TaHfAlO6 (P42nm)
functional: DFT-PBEsol
softest optical mode frequency at q = 0 (negative if unstable): 51.76 cm⁻¹
average high-frequency dielectric constant: 4.778
static refractive index n(0) averaged over directions: 2.186
birefringence n∥ − n⊥ relative to the optic axis: 0.127

Ta2Se (P4/nmm)
functional: rVV10
softest optical mode frequency at q = 0 (negative if unstable): 43.45 cm⁻¹

ZrSn2S2Se4 (P-3m1), same cell size and shape as Sn2TiS2Se4
functional: rVV10
softest optical mode frequency at q = 0 (negative if unstable): 22.33 cm⁻¹

LaCaNaCl6 (P3)
functional: PET-MAD-S 1.6 (machine-learned potential)
softest optical mode frequency at q = 0 (negative if unstable): 66.78 cm⁻¹

InTl2YCl6 (R3)
functional: DFT-HSE06
softest optical mode frequency at q = 0 (negative if unstable): 30.34 cm⁻¹

BiAgCu (P63mc)
functional: DFT-r2SCAN
softest optical mode frequency at q = 0 (negative if unstable): 39.98 cm⁻¹

ThLiNSe (R-3m)
functional: DFT-r2SCAN
softest optical mode frequency at q = 0 (negative if unstable): 83.18 cm⁻¹

Sn2GePb5 (Pm), +4.5% (001) biaxial strain, out-of-plane dimension fixed
functional: PET-OMat-S (machine-learned potential)
softest optical mode frequency at q = 0 (negative if unstable): 15.98 cm⁻¹